Compound, System, Functional, Remark, Result
amorphous Ga-Zn oxide (Ga:Zn = 1:2), "Zn atom (bonded to 4 O at 1.90 to 2.06 Å), defect-free, quenched sample 6", r2SCAN meta-GGA, such values missed their lab check; a learned potential made the glass, C_Q (e²qQ/h) of ⁶⁷Zn 19.8 MHz; quadrupolar asymmetry 0.59
amorphous 2:1:3 indium-gallium-zinc oxide, "Zn atom (bonded to 4 O at 1.95 to 2.03 Å), defect-free, quenched sample 4", r2SCAN meta-GGA, such values missed their lab check; a learned potential made the glass, C_Q (e²qQ/h) of ⁶⁷Zn 23.4 MHz; quadrupolar asymmetry 0.17
amorphous indium-zinc oxide (1:2 In:Zn), "Zn atom (bonded to 5 O at 2.00 to 2.22 Å), defect-free, quenched sample 7", HSE06 on r2SCAN geometries, such values missed their lab check; a learned potential made the glass, C_Q (e²qQ/h) of ⁶⁷Zn 10.5 MHz
amorphous gallium-zinc oxide (1:5 Ga:Zn), "Zn atom (with a share of the trapped electrons; neighbours O at 1.99, 2.00 and 2.17 Å; nearest metal Ga at 2.44 Å; 1.78 Å from the defect) at an O vacancy holding one H (charge -1; as H on metal; the missing O was bonded to 1 Ga and 3 Zn; nearest metals Ga at 1.6 Å, Zn at 1.8 Å, Zn at 2.1 Å, Zn at 2.7 Å and Ga at 3.2 Å)", r2SCAN meta-GGA, "such values missed their lab check; a learned potential made the glass; metals trap two of the electrons, and in HSE06 such forms are almost never as stable as charge +1; the sign means little, as η is near 1", C_Q (e²qQ/h) of ⁶⁷Zn 25.1 MHz; quadrupolar asymmetry 0.90